Task: estimate the r2SCAN+rVV10 result for the Ru/o-HfO2/Ru stack in short circuit ((111)-oriented Pca2_1 film, (0001)-oriented metal) (6 cation planes thick, hcp Ru strained to fit the film, abrupt single-domain model, polarization counted from cubic fluorite, with 1/2 O added and 1/2 H added for each outermost cation at its top interface, polarized away from the top interface) (remark: the same calculation in HSE06 missed its lab check).
Answer: electron Schottky barrier height with polarization pointing away from the interface 2.56 eV, electron barrier height for polarization directed toward the interface 2.35 eV, hole barrier Φh at the interface with negative bound polarization charge 2.37 eV and hole barrier height for polarization directed toward the interface 2.58 eV

Q: What does r2SCAN-D4/SMD//B3LYP-D4 give for the aqueous cleavage of the Si-N bond of Si(NHSiH3)(NH2)2-NHSiH3 (a cluster model of silicon nitride) by two HF (3 further explicit waters, etchant at 1 mol/L, its parts already together, associative path) (remark: this method missed its lab check; the change with temperature is unreliable; probably overstates the barrier, as another protonated group would leave first; ωB97M-V's Si-N barriers are far below those from measured etch rates)?
A: The log10 of the pseudo-first-order Eyring rate constant per bond in s⁻¹ at 80 °C and 1 mol/L preassociated etchant is 5.9.

Task: estimate the r2SCAN+rVV10 result for pristine (2×2) adatom–rest-atom Si(111) slab after HCl adsorption at 7.8 per nm² (1.53 nm² cell) (remark: a rebuilt layer, which a real surface needn't reach).
Answer: number of severed backbonds in the slab cell 12

Q: What does r2SCAN meta-GGA give for an O atom (bonded to 2 Ga and 2 Zn; to 1 In, 2 Ga and 1 Zn without the defect; 1.84 Å from the defect) at an O vacancy with one H 3.9 Å away (charge -1; as H on metal; the missing O was bonded to 1 In, 2 Ga and 1 Zn; the metals nearest to the vacant site are Zn at 1.5 Å, Ga at 1.8 Å, Ga at 2.1 Å, Zn at 2.6 Å and In at 3.6 Å) in amorphous In-Ga-Zn-O (In:Ga:Zn = 2:3:1) (remark: not checked against measurements; a learned potential made the glass; metals trap two of the electrons, and in HSE06 such forms are almost never as stable as charge +1; without the cell's charged background, about 0.2 eV higher per unit of positive charge; with the core hole its sign may differ)?
A: The O 1s binding energy shift in the initial-state approximation, relative to the O mean in the pristine film is 0.10 eV and the initial-state O 1s core-level shift (CLS) from the same atom's binding energy in the pristine structure is 0.01 eV.

Task: estimate the HSE06 ΔSCF on r2SCAN geometries result for aluminum at the titanium position neighboring a missing oxygen atom in rutile titanium dioxide in P42/mnm, no. 136 (charge +1, atom: Al with 5 O at 1.77 to 1.88 Å, part of the defect) (remark: such values missed their lab check, which had only other elements).
Answer: Al 2p binding energy minus that of aluminum substituting for titanium in charge state -1 -0.09 eV

Task: estimate the rev-vdW-DF2//r2SCAN+rVV10 result for the removal of one surface atom as IrBr3(g) on initially bare Ir(100), after adsorbing 13.6 Br per nm² (1.18 nm² cell) (remark: not checked against measurements; a rebuilt layer, which a real surface needn't reach; an upper bound).
Answer: minimum removal energy over the sites sampled, any ligands coming from the surface 3.09 eV

Q: What does vdW-DF2 give for C2H4 adsorbed on the bare (111) facet of Ni (coverage 1.20 per nm², intact) (remark: the same calculation in r2SCAN+rVV10 missed its lab check)?
A: The Ead (negative values indicate attraction to the surface) is -0.40 eV.

Q: What does r2SCAN+rVV10 give for the reaction B-N + CH3OH → B-OCH3 + H-N of one molecule with one B-N bond in amorphous SiBCN network in which 8% of the atoms are hydrogen (simulation cell Si28B24N54C8H10) (at one 1.46 Å bond picked for a low transition state, with the attacked B bonded to 2 N and 1 C, and the leaving N to 1 B and 2 Si at angles of 109° and 114° to the bond) (remark: barely checked against measurements; the glass is a bond-switching model; this glass's gap and easiest reactions may be those of defects; probably about 0.2 eV too low, to judge by coupled cluster on molecules; the attacked bond doesn't fully break)?
A: The transition-state energy relative to the gas-phase molecule and pristine glass is 0.00 eV and the activation barrier ΔE‡ referenced to the molecule's most stable precursor state at the bond is 0.74 eV.

Task: estimate the TASK on r2SCAN geometries result for P63mc GaN containing 2.7×10²¹ cm⁻³ of Sn_N substitutional defects (6.25% of N sites) (periodic array of neutral dopants, at the undoped r2SCAN lattice, no spin-orbit coupling) (remark: not checked against measurements).
Answer: change in energy with doping of the lowest level split from the top of the valence band, for majority spin -0.663 eV, spectral weight carried by the lowest level split from the top of the valence band, for majority spin 8 %, shift of the second-lowest majority-spin VBM-derived level upon doping -0.138 eV, majority-spin spectral weight of the second-lowest VBM sublevel 63 %, shift on doping of the third-lowest level into which the valence band edge splits, majority spin 2.939 eV and share of spectral weight in the third-lowest sublevel of the split VBM, majority spin 14 %

Task: estimate the optB86b-vdW on r2SCAN geometries result for tantalum at the aluminum position in AlMo3 in Pm-3n, no. 223 (rich limits set by the pure elements or spontaneous vacancies, ignoring other compounds) (remark: not checked against measurements).
Answer: solution energy of Ta under Mo-rich conditions, relative to bulk Ta 0.41 eV and solution energy of Ta under Al-rich conditions, relative to bulk Ta 1.32 eV

Task: estimate the LC-ωPBE-D3(BJ)/SMD//B3LYP-D4 result for the wet chemical oxidation of the Ge-Si bond in SiGe (cluster model Ge(SiH3)(OH)2-SiH3) by aqueous H2O2 (6 further explicit waters, etchant at 1 mol/L, multistep oxidation) (remark: this method missed its lab check; ωB97M-V's barriers for Ge and SiGe are far above those from measured etch rates).
Answer: log10 of the Eyring rate constant per bond (s⁻¹) at 25 °C and 1 M etchant -5.7

Q: What does r2SCAN-D4//ωB97X-D3(BJ) give for the gas-phase dissociative electron attachment e⁻ + Co(CO)2(NO)(NMe3) → Co(CO)(NO)(NMe3)⁻ + CO (remark: not checked against measurements)?
A: The 0 K thermochemical threshold energy is 1.28 eV.

Task: estimate the PW6B95-D3(BJ)//ωB97X-D3(BJ) result for the protonolysis channel of the gas-phase MoF5 + (CH3)2NNH2 reaction leading to Mo(CH3N(CH3)NH)F4 + HF (remark: the same calculation in ωB97M-V missed its lab check on activation energies; the saddle lies below the separated products).
Answer: ΔH‡ (298 K, doublet path, vs. separated reactants) -71.4 kJ mol⁻¹

Task: estimate the HSE06 on r2SCAN geometries result for a Zn atom (bonded to 4 O; 2.66 Å from the defect) at an O vacancy (charge +2; the missing O was bonded to 3 In and 1 Zn; nearest metals In at 2.5 Å, In at 2.6 Å, Zn at 2.7 Å, In at 2.9 Å and In at 3.4 Å) in amorphous In-Ga-Zn oxide (In:Ga:Zn = 3:1:1) (remark: such values missed their lab check; a learned potential made the glass).
Answer: ⁶⁷Zn quadrupolar coupling constant C_Q -41.1 MHz

Task: estimate the r2SCAN+rVV10 result for an unsupported (100) nanosheet of 6 cation layers taken from the Pbcn polymorph of GeO2 (isostructural with α-PbO2) (indexed on a 4.3 × 5.3 × 4.8 Å cell, with 1 HF taken up on each face per 25 Å² cell) (remark: not checked against measurements).
Answer: effective coordination number in cation layer 1 from the surface, averaged over both faces 5.2, effective coordination number in cation layer 2 from the surface, averaged over both faces 5.9 and effective coordination number in cation layer 3 from the surface, averaged over both faces 6.0

Q: What does ωB97M-V//ωB97X-D3(BJ) give for the gas-phase reaction Mo(N(CH3)2)4 + Si(NH2)4 → Mo(N(CH3)2)3(NH2) + Si(NH2)3(N(CH3)2) (second reactant: a molecular model of an amino group; surface modeled: silicon nitride) (remark: not checked against measurements)?
A: The ΔrH(298 K) is 21.0 kJ mol⁻¹, the reaction Gibbs free energy (T = 100 °C, p = 1 bar) is 11.2 kJ mol⁻¹, the reaction Gibbs free energy (T = 200 °C, p = 1 bar) is 8.5 kJ mol⁻¹, the reaction Gibbs free energy (T = 300 °C, p = 1 bar) is 5.8 kJ mol⁻¹ and the reaction Gibbs free energy (T = 400 °C, p = 1 bar) is 3.1 kJ mol⁻¹.